{"formula": "Si-site Sb at the (101) twin boundary in NiSi (MnP structure type)", "case": "substituting for Si 2.6 Å from the boundary plane, one solute atom per 1.01 nm²", "xc": "r2SCAN meta-GGA", "remark": "not checked against measurements", "segregation energy from a substitutional site in bulk NiSi (negative if bound) [eV]": 0.03}